When a free-standing 2D crystal of WMoS₂Se₂ [Pm] (1-layer) is calculated with r2SCAN+D3(BJ), the avg. NN distance r_NN is 2.445 Å, the distance between the outermost atomic planes is 3.223 Å, the unit cell dimension a is 3.237 Å and the lattice constant b is 5.608 Å.

We ran PBEsol on a (010)-oriented PtPdZn₂ surface [Cmcm] (8.1 Å slab) and found that its avg. NN distance r_NN is 2.597 Å, its film thickness (nucleus to nucleus) is 6.193 Å and its closest atom–atom distance is 2.570 Å.

We ran r2SCAN on the (11-20) surface of Al4P2AsSb [R3m] (10.1 Å film) and found that its avg. NN distance r_NN is 2.395 Å, its film thickness (nucleus to nucleus) is 9.261 Å and its closest atom–atom distance is 2.309 Å.

We ran r2SCAN on a (100)-oriented Ga₂AlAs₃ surface [Imm2] (8.0 Å slab) and found that its avg. NN distance r_NN is 2.432 Å, its film thickness (nucleus to nucleus) is 6.511 Å and its closest atom–atom distance is 2.418 Å.

When a (010)-oriented BaSrMg₂ surface [Cm] (6.1 Å slab) is calculated with PBE, the avg. NN distance r_NN is 3.306 Å, the film thickness (nucleus to nucleus) is 4.553 Å and the closest atom–atom distance is 2.996 Å.

When the (100) surface of Nb2AlN3 [C2/m] (14.0 Å film) is calculated with PBEsol, the avg. NN distance r_NN is 2.038 Å, the film thickness (nucleus to nucleus) is 12.34 Å and the closest atom–atom distance is 1.954 Å.

We ran PBEsol on the (100) surface of TiVO4 [I-4m2] (7.5 Å film) and found that its avg. NN distance r_NN is 1.823 Å, its film thickness (nucleus to nucleus) is 6.140 Å and its closest atom–atom distance is 1.724 Å.

When a sheet of BN [P-6m2] (3 layers) is calculated with rVV10, the avg. NN distance r_NN is 1.455 Å, the distance between the outermost atomic planes is 6.678 Å and the average layer-to-layer distance is 3.338 Å.